Relaxed structures from a DFT study of an O vacancy near the interface of amorphous SiO2 on β-Ga2O3(-201)

They can include metastable forms and reference structures, such as a clean host or a free molecule. Learned potentials proposed many of the starting structures, and made any amorphous part.

A reaction's end (Ga60H2O155Si33, charge +2), relaxed in r2SCAN:
250
Lattice="10.5862 0 0 0.3246 10.5813 0 0 0 27.0751" pbc="T T T"
Ga 4.131 6.835 0.266
Ga 8.022 0.588 0.355
Ga 10.288 2.88 0.6
Ga 1.773 4.77 0.653
O 9.803 1.101 0.848
O 3.526 5.175 0.833
O 5.851 7.173 0.894
O 8.083 9.395 0.911
O 1.443 3.039 1.107
O 8.988 6.523 1.056
O 2.088 0.328 1.216
Ga 6.408 8.835 1.295
O 10.784 8.875 1.274
O 6.986 1.62 1.436
O 6.32 4.477 1.43
O 3.088 7.991 1.39
O 4.139 2.382 1.457
O 5.176 10.109 1.535
O 9.115 3.828 1.59
O 0.873 5.958 1.717
Ga 4.574 4.098 2.169
Ga 0.174 0.078 2.262
Ga 5.34 1.222 2.317
Ga 7.469 3.241 2.284
Ga 6.61 6.101 2.304
Ga 9.064 8.446 2.271
Ga 2.491 2.096 2.369
Ga 1.53 7.536 2.404
Ga 3.556 9.609 2.391
Ga 9.73 5.44 2.518
O 7.223 8 2.991
O 0.815 1.516 3.314
O 1.748 9.299 3.312
O 9.555 10.039 3.296
O 3.494 0.745 3.433
O 5.809 2.894 3.426
O 3.007 3.668 3.404
O 7.977 5.282 3.422
O 5.104 5.672 3.374
O 10.043 7.269 3.433
O 6.358 0.13 3.688
O 8.541 2.283 3.707
O 4.554 8.557 3.725
O 0.14 4.386 3.775
O 2.335 6.55 3.821
Ga 8.045 0.601 4.148
Ga 10.26 2.671 4.196
Ga 1.869 4.815 4.226
Ga 4.077 6.864 4.254
Ga 6.221 9.053 4.254
Ga 3.367 0.972 5.249
Ga 5.574 3.141 5.205
Ga 7.811 5.137 5.241
Ga 1.635 9.39 5.178
Ga 9.971 7.29 5.278
O 5.045 1.473 5.806
O 0.173 0.073 5.939
O 7.273 3.509 5.882
O 9.441 5.652 5.926
O 6.564 6.32 5.941
O 1.035 7.801 5.885
O 3.275 9.858 5.856
O 7.887 0.612 6.11
O 2.255 2.175 6.073
O 10.092 2.802 6.088
O 4.421 4.271 6.071
O 1.68 4.932 6.109
O 3.878 7.045 6.113
O 8.77 8.486 6.094
O 6.162 9.186 6.143
Ga 9.605 10.051 6.877
Ga 6.018 0.486 7
Ga 7.21 7.725 6.959
Ga 0.741 1.599 7.105
Ga 8.326 2.447 7.085
Ga 2.901 3.675 7.126
Ga 10.519 4.552 7.111
Ga 5.03 5.763 7.107
Ga 2.092 6.67 7.085
Ga 4.263 8.8 7.115
O 9.518 1.181 8.072
O 3.279 5.419 8.125
O 0.527 6.107 8.136
O 5.506 7.549 8.059
O 2.715 8.206 8.121
O 4.937 10.361 8.106
O 6.778 1.833 8.158
O 1.112 3.323 8.164
O 8.959 3.934 8.191
O 10.407 8.99 8.241
O 1.75 0.489 8.314
O 6.106 4.706 8.319
O 8.231 6.831 8.298
O 3.945 2.597 8.371
H 7.157 9.562 8.478
H 7.868 9.802 8.528
Ga 9.93 7.309 8.837
Ga 7.781 5.138 8.913
Ga 1.535 9.403 8.851
Ga 3.421 0.932 9.001
Ga 5.612 3.051 8.991
Ga 9.311 1.321 9.932
Ga 5.27 7.716 9.918
Ga 0.938 3.426 10.043
Ga 3.107 5.551 9.982
O 9.149 10.194 10.329
O 4.809 6.013 10.444
O 7.003 8.068 10.386
O 0.394 1.762 10.554
O 2.617 3.897 10.606
O 1.997 6.804 10.746
O 9.786 7.342 10.703
O 4.214 8.972 10.67
O 1.327 9.436 10.684
O 3.157 1.169 10.81
O 5.595 3.265 10.847
O 7.653 5.185 10.79
O 10.339 4.59 10.921
Ga 7.49 9.736 10.939
O 5.947 0.442 10.984
O 8.305 2.261 11.293
Ga 7.942 6.972 11.619
Ga 10.249 9.16 11.612
Ga 0.487 6.187 11.699
Ga 2.722 8.396 11.695
Ga 5.673 4.964 11.796
Ga 1.464 0.72 11.895
Ga 3.492 2.857 12.045
Ga 8.773 4.104 11.967
Ga 6.37 1.963 12.126
Ga 4.63 10.536 12.059
O 8.456 8.823 12.369
O 10.351 0.165 12.626
O 6.348 6.484 12.642
O 2.913 10.016 12.694
O 4.159 4.478 12.843
O 0.604 7.874 12.837
O 4.69 1.668 12.889
O 1.875 2.326 12.915
Ga 9.118 1.41 13.006
O 1.412 5.168 13.002
O 8.957 5.989 12.955
O 3.627 7.307 12.963
O 6.953 3.659 13.186
O 5.73 9.397 13.218
O 7.468 0.74 13.411
O 9.669 3.12 13.363
Ga 3.061 5.738 13.657
Ga 5.336 7.655 13.69
Ga 0.827 3.566 13.764
Ga 7.468 9.539 13.819
Si 8.438 6.549 14.47
Si 0.561 7.886 14.481
O 7.433 7.841 14.571
Si 6.967 3.85 14.857
O 0.865 9.387 14.936
O 1.691 6.855 15.024
O 9.804 7.196 15.084
O 7.793 5.231 15.166
O 4.813 7.235 15.364
O 7.646 2.535 15.523
O 5.477 3.965 15.499
O 0.714 4.224 15.459
O 9.242 0.382 15.584
O 3.134 5.155 15.66
Si 1.502 5.511 15.976
Si 0.476 10.44 16.102
O 1.116 1.153 16.283
Si 8.091 1.248 16.393
O 3.197 2.781 16.394
Si 4.157 4.071 16.417
Si 4.828 8.015 16.747
O 6.846 0.301 16.829
O 3.884 9.358 16.817
O 6.359 8.459 17.118
Si 2.094 2.004 17.296
O 0.948 5.996 17.375
O 0.492 9.539 17.426
O 8.889 1.689 17.709
O 4.456 4.539 17.936
O 4.215 7.103 17.95
Si 6.737 9.769 17.985
O 8.082 4.126 18.149
O 3.006 1.048 18.193
O 1.275 2.957 18.32
Si 3.792 10.102 18.274
O 9.113 6.423 18.665
Si 4.846 5.888 18.799
O 6.447 6.107 18.765
Si 10.732 6.287 18.764
O 5.35 10.12 18.799
Si 8.424 2.716 18.857
Si 0.977 9.211 18.944
O 7.989 9.527 18.988
Si 7.876 5.451 19.069
O 2.571 9.431 19.126
O 0.711 7.671 19.319
O 7.046 2.186 19.532
Si 0.594 3.447 19.726
O 0.509 5.06 19.726
O 9.69 2.823 19.847
O 10.537 10.121 19.82
O 4.281 5.898 20.309
Si 8.991 9.801 20.252
O 7.875 4.965 20.609
Si 6.918 1.552 21.034
O 8.084 0.452 21.093
O 1.379 3.063 21.058
O 5.47 0.873 21.258
O 9.093 8.557 21.287
O 3.299 10.29 21.712
Si 4.373 5.596 21.92
Si 7.281 4.352 21.996
Si 4.122 0.825 22.149
O 7.303 2.734 22.06
O 5.72 4.734 22.146
O 3.533 2.308 22.154
Si 2.326 3.346 22.332
O 3.013 4.808 22.331
O 0.88 8.79 22.518
Si 9.821 8.658 22.741
Si 2.154 9.782 22.806
O 4.502 6.892 22.893
O 8.259 4.922 23.14
O 1.167 0.586 23.29
O 9.282 10.008 23.485
O 9.318 7.35 23.56
O 4.54 0.526 23.684
O 1.469 3.099 23.717
O 3.051 9.203 24.019
Si 8.261 6.223 24.097
O 6.726 6.646 24.227
Si 5.217 7.188 24.347
Si 0.919 1.724 24.38
O 5.522 8.766 24.64
Si 4.4 9.899 24.629
O 9.927 1.61 24.756
Si 9 0.245 24.873
O 8.703 5.8 25.585
O 4.283 6.667 25.553
O 7.678 0.716 25.652
O 1.665 1.417 25.81
O 9.932 9.705 25.911
O 4.091 10.462 26.124
O 0.236 7.221 26.312
O 1.816 9.355 26.344
Si 2.265 0.16 26.649
O 10.711 4.634 26.703
Si 9.774 6.036 26.736
Si 0.375 8.775 26.683

A reaction's end (Ga60H2O155Si33, charge +2), relaxed in HSE06:
250
Lattice="10.5862 0 0 0.3246 10.5813 0 0 0 27.0751" pbc="T T T"
Ga 4.124 6.822 0.269
Ga 8.009 0.595 0.351
Ga 10.273 2.901 0.618
Ga 1.762 4.771 0.668
O 9.785 1.124 0.847
O 3.513 5.173 0.846
O 5.837 7.17 0.906
O 8.063 9.404 0.906
O 8.984 6.542 1.047
O 1.428 3.044 1.122
O 2.088 0.335 1.219
Ga 6.394 8.834 1.294
O 10.782 8.887 1.269
O 6.969 1.616 1.442
O 3.076 7.995 1.381
O 4.127 2.382 1.494
O 6.297 4.459 1.473
O 9.089 3.85 1.591
O 5.167 10.108 1.553
O 0.852 5.973 1.708
Ga 4.554 4.094 2.205
Ga 0.161 0.093 2.251
Ga 5.33 1.221 2.338
Ga 7.454 3.229 2.29
Ga 6.589 6.099 2.314
Ga 9.047 8.461 2.262
Ga 2.479 2.105 2.398
Ga 1.51 7.555 2.383
Ga 3.537 9.617 2.388
Ga 9.702 5.465 2.514
O 7.197 8.016 2.983
O 0.796 1.528 3.307
O 1.737 9.314 3.313
O 9.544 10.056 3.265
O 2.976 3.692 3.398
O 7.96 5.321 3.435
O 5.084 5.679 3.373
O 10.019 7.291 3.425
O 3.495 0.754 3.475
O 5.788 2.856 3.484
O 6.352 0.127 3.7
O 8.53 2.294 3.685
O 4.517 8.563 3.718
O 10.703 4.403 3.758
O 2.306 6.565 3.8
Ga 8.044 0.608 4.129
Ga 10.239 2.691 4.17
Ga 1.837 4.839 4.203
Ga 4.044 6.869 4.215
Ga 6.188 9.055 4.24
Ga 1.612 9.404 5.178
Ga 3.455 0.939 5.302
Ga 5.624 3.026 5.284
Ga 7.797 5.181 5.255
Ga 9.947 7.318 5.272
O 7.302 3.533 5.888
O 9.45 5.667 5.91
O 1.028 7.797 5.863
O 3.255 9.852 5.893
O 0.15 0.057 5.962
O 5.123 1.362 5.981
O 6.586 6.359 6
O 7.948 0.672 6.053
O 2.31 2.142 6.099
O 10.118 2.819 6.063
O 4.466 4.215 6.084
O 1.686 4.927 6.09
O 3.868 6.992 6.081
O 8.743 8.514 6.067
O 6.036 9.146 6.113
Ga 9.55 10.061 6.922
Ga 0.728 1.599 7.05
Ga 7.199 7.824 7.025
Ga 4.238 8.696 7.02
Ga 6.25 0.344 7.13
Ga 8.348 2.473 7.077
Ga 2.907 3.69 7.092
Ga 10.523 4.562 7.092
Ga 5.06 5.737 7.075
Ga 2.073 6.659 7.07
H 7.461 9.775 8.044
O 9.521 1.208 8.056
O 3.282 5.422 8.106
O 0.531 6.105 8.126
O 5.468 7.56 8.068
O 2.707 8.199 8.083
O 6.824 1.88 8.187
O 1.121 3.326 8.152
O 8.983 3.955 8.177
O 10.421 8.977 8.222
O 1.692 0.509 8.311
O 6.117 4.724 8.331
O 8.246 6.835 8.286
O 4.82 10.379 8.295
O 3.946 2.659 8.388
Ga 9.934 7.311 8.823
Ga 1.537 9.394 8.822
Ga 7.8 5.15 8.897
Ga 3.248 1.117 9.028
Ga 5.638 3.063 8.987
H 5.033 9.934 9.136
Ga 9.327 1.327 9.903
Ga 5.298 7.605 9.932
Ga 0.923 3.438 10.025
Ga 3.108 5.513 9.96
O 7.025 8.022 10.333
O 9.202 10.196 10.295
O 4.806 5.941 10.457
O 0.397 1.774 10.557
O 2.605 3.878 10.611
O 4.281 8.937 10.627
O 2.032 6.785 10.745
O 9.815 7.337 10.69
O 1.357 9.411 10.66
O 3.135 1.186 10.837
O 5.625 3.245 10.845
O 7.677 5.181 10.777
Ga 7.53 9.709 10.773
O 10.351 4.599 10.917
O 5.962 0.386 10.969
O 8.319 2.254 11.278
Ga 7.956 6.968 11.61
Ga 10.268 9.152 11.587
Ga 0.507 6.194 11.688
Ga 2.761 8.386 11.653
Ga 5.691 4.924 11.826
Ga 1.471 0.722 11.913
Ga 8.788 4.108 11.949
Ga 6.393 1.937 12.094
Ga 3.483 2.851 12.073
Ga 4.66 10.524 12.085
O 8.445 8.828 12.291
O 10.361 0.158 12.605
O 6.345 6.488 12.611
O 2.938 9.997 12.654
O 0.595 7.873 12.834
O 4.713 1.655 12.861
O 1.879 2.317 12.946
O 4.156 4.464 12.851
O 8.956 5.987 12.945
Ga 9.128 1.41 12.963
O 1.416 5.166 12.997
O 3.642 7.304 12.954
O 6.947 3.661 13.18
O 5.716 9.391 13.237
O 9.676 3.117 13.336
O 7.485 0.743 13.387
Ga 3.061 5.74 13.646
Ga 5.351 7.644 13.695
Ga 7.474 9.537 13.734
Ga 0.822 3.573 13.764
Si 8.443 6.548 14.453
Si 0.556 7.887 14.476
O 7.455 7.85 14.521
Si 6.966 3.851 14.851
O 0.848 9.386 14.938
O 1.69 6.857 15.012
O 7.788 5.236 15.148
O 9.806 7.185 15.076
O 4.839 7.241 15.373
O 7.646 2.539 15.517
O 5.479 3.971 15.497
O 0.722 4.234 15.452
O 9.255 0.4 15.606
O 3.138 5.166 15.654
Si 1.507 5.519 15.969
Si 0.481 10.444 16.109
O 1.139 1.143 16.292
Si 8.101 1.265 16.404
O 3.204 2.802 16.404
Si 4.165 4.089 16.418
Si 4.86 8.024 16.753
O 3.908 9.357 16.819
O 6.861 0.325 16.859
O 6.388 8.476 17.11
Si 2.116 1.999 17.299
O 0.953 6.001 17.366
O 0.502 9.54 17.427
O 8.897 1.723 17.711
O 4.479 4.564 17.93
O 4.256 7.121 17.965
Si 6.753 9.778 17.992
O 3.049 1.05 18.177
O 8.094 4.142 18.172
O 1.298 2.936 18.331
Si 3.812 10.101 18.272
O 9.139 6.422 18.696
Si 4.872 5.899 18.81
O 6.471 6.117 18.793
Si 10.758 6.287 18.767
O 5.364 10.109 18.804
Si 8.441 2.733 18.872
Si 0.988 9.213 18.942
O 7.996 9.527 19.001
Si 7.897 5.46 19.097
O 2.578 9.453 19.119
O 0.743 7.671 19.311
O 7.071 2.198 19.553
Si 0.621 3.446 19.729
O 0.552 5.057 19.714
O 10.542 10.111 19.818
O 9.714 2.837 19.85
O 4.301 5.895 20.317
Si 8.999 9.801 20.259
O 7.893 4.965 20.631
Si 6.933 1.556 21.047
O 8.092 0.451 21.101
O 1.404 3.066 21.06
O 5.482 0.887 21.266
O 9.107 8.562 21.295
O 3.315 10.289 21.722
Si 4.391 5.593 21.927
Si 7.294 4.35 22.012
O 7.318 2.734 22.076
Si 4.137 0.821 22.16
O 3.539 2.299 22.18
O 5.735 4.731 22.152
Si 2.341 3.345 22.341
O 3.033 4.802 22.335
O 0.891 8.8 22.525
Si 9.834 8.658 22.747
Si 2.167 9.786 22.812
O 4.518 6.883 22.902
O 8.267 4.922 23.157
O 1.19 0.591 23.296
O 9.29 10.001 23.495
O 9.333 7.346 23.555
O 4.565 0.507 23.686
O 1.472 3.104 23.716
O 3.06 9.202 24.022
Si 8.274 6.23 24.102
O 6.743 6.663 24.226
Si 0.927 1.729 24.38
Si 5.227 7.18 24.358
Si 4.404 9.895 24.637
O 9.936 1.606 24.744
O 5.515 8.755 24.67
Si 9.005 0.25 24.873
O 7.687 0.731 25.646
O 8.714 5.814 25.588
O 4.302 6.645 25.559
O 1.667 1.43 25.812
O 9.925 9.716 25.921
O 4.086 10.475 26.122
O 0.239 7.234 26.312
O 1.808 9.376 26.34
Si 2.264 0.174 26.651
O 10.706 4.643 26.712
Si 9.783 6.049 26.741
Si 0.374 8.787 26.681

A reaction's end (Ga60H2O155Si33, charge +2), relaxed in HSE06:
250
Lattice="10.5862 0 0 0.3246 10.5813 0 0 0 27.0751" pbc="T T T"
Ga 8.019 0.595 0.344
Ga 4.137 6.832 0.264
Ga 10.28 2.898 0.614
Ga 1.763 4.781 0.655
O 9.79 1.122 0.846
O 3.515 5.183 0.833
O 5.845 7.182 0.908
O 8.075 9.409 0.916
O 1.436 3.05 1.101
O 8.99 6.536 1.056
O 2.082 0.334 1.206
Ga 6.406 8.842 1.299
O 10.78 8.889 1.275
O 6.98 1.628 1.424
O 6.309 4.486 1.44
O 3.09 7.997 1.383
O 4.133 2.39 1.463
O 5.175 10.114 1.543
O 9.106 3.845 1.598
O 0.866 5.971 1.718
Ga 4.564 4.106 2.167
Ga 0.164 0.091 2.254
Ga 5.337 1.232 2.306
Ga 7.458 3.245 2.272
Ga 6.596 6.108 2.313
Ga 9.058 8.463 2.274
Ga 2.483 2.107 2.365
Ga 1.536 7.546 2.394
Ga 3.549 9.619 2.385
Ga 9.719 5.459 2.519
O 7.213 8.022 2.992
O 0.8 1.532 3.298
O 1.743 9.304 3.307
O 9.548 10.056 3.288
O 3.474 0.754 3.43
O 5.803 2.901 3.422
O 2.992 3.683 3.393
O 7.968 5.309 3.425
O 5.091 5.684 3.374
O 10.025 7.283 3.435
O 6.353 0.145 3.686
O 8.534 2.292 3.7
O 4.546 8.566 3.723
O 10.718 4.397 3.771
O 2.33 6.559 3.815
Ga 8.039 0.613 4.143
Ga 10.249 2.684 4.187
Ga 1.86 4.828 4.22
Ga 6.209 9.072 4.248
Ga 4.067 6.877 4.25
Ga 3.363 0.973 5.244
Ga 5.574 3.143 5.201
Ga 7.809 5.143 5.24
Ga 1.634 9.389 5.172
Ga 9.966 7.295 5.278
O 5.04 1.476 5.795
O 3.273 9.86 5.849
O 0.177 0.07 5.942
O 7.272 3.512 5.87
O 9.439 5.656 5.918
O 1.032 7.803 5.875
O 6.566 6.318 5.952
O 7.888 0.612 6.103
O 2.259 2.173 6.08
O 10.092 2.802 6.08
O 4.425 4.267 6.076
O 1.68 4.934 6.104
O 3.878 7.046 6.11
O 8.773 8.487 6.106
O 6.165 9.19 6.136
Ga 9.607 10.056 6.872
Ga 6.012 0.493 6.988
Ga 7.207 7.729 6.956
Ga 0.739 1.603 7.098
Ga 8.324 2.452 7.078
Ga 2.9 3.678 7.12
Ga 10.516 4.557 7.105
Ga 5.028 5.764 7.102
Ga 2.087 6.674 7.079
Ga 4.257 8.804 7.113
O 9.511 1.187 8.068
O 6.769 1.841 8.139
O 3.274 5.423 8.121
O 0.519 6.117 8.12
O 5.502 7.558 8.055
O 2.707 8.213 8.107
O 4.928 10.37 8.091
O 1.105 3.329 8.158
O 8.952 3.944 8.171
O 10.406 8.994 8.238
O 1.744 0.492 8.312
O 6.104 4.71 8.318
O 8.228 6.835 8.296
O 3.943 2.603 8.372
H 7.115 9.577 8.492
H 7.831 9.803 8.526
Ga 9.925 7.315 8.831
Ga 1.531 9.405 8.847
Ga 7.779 5.143 8.905
Ga 3.413 0.94 8.992
Ga 5.612 3.056 8.984
Ga 9.321 1.308 9.929
Ga 5.276 7.706 9.915
Ga 0.941 3.421 10.037
Ga 3.109 5.544 9.977
O 9.153 10.187 10.324
O 4.809 6.007 10.437
O 7.004 8.06 10.386
O 0.398 1.758 10.545
O 2.617 3.892 10.599
O 9.793 7.336 10.697
O 4.224 8.956 10.674
O 1.33 9.418 10.678
O 3.157 1.162 10.801
O 5.616 3.264 10.839
O 7.666 5.182 10.781
O 2.009 6.792 10.756
O 10.349 4.585 10.919
Ga 7.498 9.727 10.93
O 5.958 0.43 10.997
O 8.315 2.253 11.285
Ga 7.94 6.965 11.618
Ga 10.253 9.152 11.608
Ga 0.491 6.186 11.693
Ga 2.733 8.388 11.692
Ga 5.668 4.958 11.79
Ga 1.467 0.716 11.891
Ga 3.483 2.848 12.043
Ga 8.78 4.098 11.951
Ga 6.369 1.958 12.126
Ga 4.633 10.529 12.055
O 8.455 8.818 12.356
O 10.35 0.165 12.608
O 6.343 6.476 12.635
O 2.916 10.011 12.678
O 4.152 4.471 12.827
O 0.592 7.867 12.84
O 4.686 1.663 12.872
O 1.87 2.324 12.906
O 8.947 5.982 12.948
Ga 9.116 1.408 12.985
O 1.408 5.164 13.001
O 3.626 7.299 12.974
O 6.95 3.64 13.187
O 5.726 9.387 13.217
O 9.669 3.114 13.345
O 7.477 0.729 13.407
Ga 3.057 5.727 13.648
Ga 5.336 7.647 13.694
Ga 0.821 3.563 13.756
Ga 7.464 9.531 13.8
Si 8.431 6.538 14.459
Si 0.549 7.877 14.483
O 7.438 7.835 14.555
Si 6.963 3.838 14.854
O 0.841 9.377 14.942
O 1.68 6.848 15.022
O 9.796 7.178 15.078
O 7.786 5.222 15.153
O 0.725 4.216 15.45
O 4.829 7.245 15.376
O 7.641 2.53 15.53
O 5.474 3.961 15.494
O 9.25 0.392 15.61
O 3.135 5.157 15.652
Si 1.501 5.505 15.969
Si 0.479 10.437 16.111
O 1.135 1.138 16.291
Si 8.098 1.256 16.412
O 3.201 2.793 16.405
Si 4.162 4.079 16.417
Si 4.849 8.019 16.758
O 3.9 9.353 16.827
O 6.858 0.31 16.858
O 6.378 8.469 17.122
Si 2.11 1.994 17.299
O 0.945 5.981 17.368
O 0.501 9.537 17.431
O 8.893 1.709 17.719
O 4.474 4.555 17.928
O 4.248 7.112 17.968
Si 6.746 9.771 17.999
O 3.037 1.046 18.183
O 8.093 4.133 18.176
O 1.289 2.934 18.329
Si 3.805 10.098 18.279
O 9.134 6.416 18.698
Si 4.868 5.89 18.809
O 6.467 6.107 18.793
Si 10.752 6.277 18.767
O 5.358 10.11 18.809
Si 8.438 2.724 18.877
Si 0.985 9.206 18.944
O 7.989 9.522 19.007
Si 7.893 5.452 19.099
O 2.574 9.446 19.128
O 0.741 7.662 19.307
O 7.068 2.19 19.558
Si 0.617 3.441 19.728
O 0.545 5.052 19.72
O 10.538 10.101 19.822
O 9.711 2.829 19.855
O 4.298 5.883 20.316
Si 8.995 9.793 20.263
O 7.889 4.959 20.634
O 8.092 0.443 21.107
Si 6.933 1.549 21.052
O 1.404 3.06 21.057
O 5.482 0.878 21.269
O 9.103 8.552 21.297
O 3.317 10.283 21.721
Si 4.389 5.586 21.927
Si 7.292 4.343 22.015
O 7.316 2.727 22.08
Si 4.136 0.818 22.16
O 3.539 2.296 22.175
O 5.733 4.725 22.157
Si 2.34 3.34 22.337
O 3.03 4.798 22.337
O 0.893 8.789 22.521
Si 9.836 8.646 22.746
Si 2.165 9.78 22.807
O 4.516 6.88 22.898
O 8.266 4.912 23.161
O 1.182 0.584 23.282
O 9.293 9.988 23.496
O 9.34 7.334 23.554
O 4.558 0.511 23.689
O 1.47 3.097 23.712
O 3.056 9.201 24.022
Si 8.274 6.223 24.1
O 6.746 6.664 24.216
Si 5.23 7.181 24.349
Si 0.922 1.72 24.37
Si 4.402 9.893 24.633
O 9.932 1.602 24.736
O 5.518 8.758 24.655
Si 9.004 0.244 24.869
O 7.685 0.725 25.641
O 8.704 5.814 25.592
O 4.309 6.649 25.555
O 1.664 1.416 25.799
O 9.926 9.72 25.926
O 4.084 10.465 26.121
O 0.231 7.234 26.316
O 1.808 9.361 26.34
Si 2.26 0.163 26.643
O 10.704 4.648 26.712
Si 9.774 6.049 26.742
Si 0.369 8.785 26.687
